Simulation summary

compound	space group	case	functional	remark	average strain perpendicular to the loading direction [%]
Mn2SeTe	P-6m2	-2.4% [0001] uniaxial strain	PBEsol	-	0.801
TiVZn6	P4/mmm	+0.5% uniaxial strain along [110]	PBE	-	-0.142
Cd3SeTe2	P3m1	+0.5% [1-100] uniaxial strain	PBE	-	-0.165
InGaAlAs3	P3m1	+1.5% uniaxial strain along [11-20]	PBE	-	-0.335
chalcopyrite MgSiP2	I-42d	+1.6% uniaxial strain along [001]	PBEsol	-	-0.582
ScInN2	P-3m1	-1.2% [0001] uniaxial strain	PBE	-	0.239
InAlN2	P3m1	-3% [0001] uniaxial strain	PBEsol	-	0.851
Nb2MoN3	P-6m2	+1.5% [1-100] uniaxial strain	r²SCAN	-	-0.371
sigma-phase Ta2Al	-	+0.5% [110] uniaxial strain	PBEsol	-	-0.129
PbSi5Ge6	P3m1	+3% [0001] uniaxial strain	r²SCAN	-	-0.442
wurtzite zinc oxide	-	+3% [0001] uniaxial strain	PBEsol	-	-0.975
K4SrSe2F2	P4/mmm	+2.4% [001] uniaxial strain	PBE+D3(BJ)	-	-0.004
GaVC2	P3m1	-1.5% [0001] uniaxial strain	PBE	-	0.349
Ni3Cu2Al5	P4/mmm	+3% [110] uniaxial strain	PBE	-	-0.942
NiPt	R-3m	+1.2% uniaxial strain along [0001]	PBEsol	-	-0.286
BaSrO20	P422	-2% uniaxial strain along [110]	PBE+D3(BJ)	-	0.718
Ru4Pt2NiAl7	P4mm	-0.8% [110] uniaxial strain	r²SCAN	-	0.203
WMoS4	P-6m2	+2% [1-100] uniaxial strain	PBE+D3(BJ)	-	-0.336
Hf2ZrTiO8	I-42m	-1% [110] uniaxial strain	r²SCAN	-	0.546
TaNi3Cu3Ga	Pmmm	-1.6% uniaxial strain along [100]	PBEsol	doubtful	0.741
Ta3Mo3ZnGe	R3	+2.4% [0001] uniaxial strain	PBE	-	-0.778
Fe2SeTe	P-6m2	+3% [1-100] uniaxial strain	PBEsol	-	-0.804
B2AsSb	R3m	+2% [0001] uniaxial strain	PBEsol	-	-0.233
β-quartz silica	-	+0.5% [0001] uniaxial strain	PBE	-	-0.204
BaNiS2	P4/nmm	-1% [001] uniaxial strain	PBE	-	0.130
Hf4SnGeSi2O16	P-4m2	+1.6% [001] uniaxial strain	PBEsol	-	-0.490
NbTiO4	P4/mmm	-0.8% [001] uniaxial strain	PBEsol	-	0.143
Cd6HgTe7	R3m	+1.5% [0001] uniaxial strain	PBE	-	-0.410
Ag3Cd	P63/mmc	-1.5% uniaxial strain along [0001]	PBEsol	-	0.498
NbReS2Se2	P-6m2	+1% [1-100] uniaxial strain	r2SCAN+D3(BJ)	-	-0.308
Cd2Zn2S3Se	R3m	-1.5% [0001] uniaxial strain	r²SCAN	-	0.471
Mo2SeTe3	P3m1	+1% [11-20] uniaxial strain	rev-vdW-DF2	-	-0.209